When NTi is calculated with DFT (LDA), the density of states within about 0.2 eV of the Fermi level is 0.393 states/eV per atom and the mean Fermi velocity is 7.457 10⁵ m/s.

When an aluminum atom occupying a cadmium lattice site in trigonal AsCdMg$_2$P [P3m1] (substituted fraction x = 1/6) is calculated with RPBE, the calculated widest gap near the Fermi level is 0.683 eV and the calculated gap between filled and empty levels is 0.000 eV.

When a freestanding sheet of monoclinic MoNbReS$_6$ [Cm] (layer number N = 1) is calculated with PBE0, the calculated band gap is 2.3 eV.

We ran DFT-PBE on the (10-10) surface of NiFe [R-3m] (5.1 Å film) and found that its surface energy is 2.2 J/m2.